DFT results

r²SCAN run on In5Se [P4/mmm] finished: energy width ΔE of the hyperbolic window = 0.00 eV, average interband contribution to Im(ε) in the 800–2500 nm range = 76
r²SCAN run on La2Ni3Si2 [C2/m] finished: energy width ΔE of the hyperbolic window = 0.00 eV, average interband contribution to Im(ε) in the 800–2500 nm range = 35
r²SCAN run on La2Au6Al3 [R-3c] finished: energy width ΔE of the hyperbolic window = 0.00 eV, average interband contribution to Im(ε) in the 800–2500 nm range = 50
r²SCAN run on Pd4PtSn10 [R-3m] finished: energy width ΔE of the hyperbolic window = 0.00 eV, average interband contribution to Im(ε) in the 800–2500 nm range = 25
r²SCAN run on ordered Nb7W0.5Mo0.5 [Cmmm] finished: energy width ΔE of the hyperbolic window = 0.00 eV, average interband contribution to Im(ε) in the 800–2500 nm range = 28
r²SCAN run on La5YAu6 [Immm] finished: energy width ΔE of the hyperbolic window = 0.00 eV, average interband contribution to Im(ε) in the 800–2500 nm range = 28
r²SCAN run on Y2W2C3 [C2/m] finished: energy width ΔE of the hyperbolic window = 0.00 eV, average interband contribution to Im(ε) in the 800–2500 nm range = 33
r²SCAN run on Fe2NiCu [P4mm] finished: energy width ΔE of the hyperbolic window = 0.00 eV, average interband contribution to Im(ε) in the 800–2500 nm range = 32
r²SCAN run on FePt4CuGa2 [P4/mmm] finished: energy width ΔE of the hyperbolic window = 0.00 eV, average interband contribution to Im(ε) in the 800–2500 nm range = 21
r²SCAN run on CaNi2Al3 [P6/mmm] finished: energy width ΔE of the hyperbolic window = 0.00 eV, average interband contribution to Im(ε) in the 800–2500 nm range = 46
r²SCAN run on Mg6Ni5 [Immm] finished: energy width ΔE of the hyperbolic window = 0.00 eV, average interband contribution to Im(ε) in the 800–2500 nm range = 42
r²SCAN run on Sc5RuAu4 [P4/mmm] finished: energy width ΔE of the hyperbolic window = 0.00 eV, average interband contribution to Im(ε) in the 800–2500 nm range = 19
r²SCAN run on ScPtZn11 [C2/m] finished: energy width ΔE of the hyperbolic window = 0.00 eV, average interband contribution to Im(ε) in the 800–2500 nm range = 48
r²SCAN run on ScCo3Si2 [P6/mmm] finished: energy width ΔE of the hyperbolic window = 0.00 eV, average interband contribution to Im(ε) in the 800–2500 nm range = 32
r²SCAN+rVV10 run on Sr10As4O3 [I4/mmm] finished: energy width ΔE of the hyperbolic window = 0.05 eV, average interband contribution to Im(ε) in the 800–2500 nm range = 7.1
r²SCAN run on LaAu3Al2 [Cmmm] finished: energy width ΔE of the hyperbolic window = 0.00 eV, average interband contribution to Im(ε) in the 800–2500 nm range = 23
r²SCAN run on ScTiAl [P63/mmc] finished: energy width ΔE of the hyperbolic window = 0.00 eV, average interband contribution to Im(ε) in the 800–2500 nm range = 33
r²SCAN+rVV10 run on AuGeTe [Pmn21] finished: energy width ΔE of the hyperbolic window = 0.58 eV, average interband contribution to Im(ε) in the 800–2500 nm range = 6.6
r²SCAN run on Tl8Bi [I4/mmm] finished: energy width ΔE of the hyperbolic window = 0.00 eV, average interband contribution to Im(ε) in the 800–2500 nm range = 53
r²SCAN run on La3Ni4 [Immm] finished: energy width ΔE of the hyperbolic window = 0.00 eV, average interband contribution to Im(ε) in the 800–2500 nm range = 35
r²SCAN run on Y6CO2N3 [C2/m] finished: energy width ΔE of the hyperbolic window = 0.00 eV, average interband contribution to Im(ε) in the 800–2500 nm range = 1.3
r²SCAN run on ScMoAl [Amm2] finished: energy width ΔE of the hyperbolic window = 0.00 eV, average interband contribution to Im(ε) in the 800–2500 nm range = 45
r²SCAN run on LaPd6Sn4 [P-6m2] finished: energy width ΔE of the hyperbolic window = 0.00 eV, average interband contribution to Im(ε) in the 800–2500 nm range = 40
r²SCAN run on Ta2BSb [P63/mmc] finished: energy width ΔE of the hyperbolic window = 0.00 eV, average interband contribution to Im(ε) in the 800–2500 nm range = 36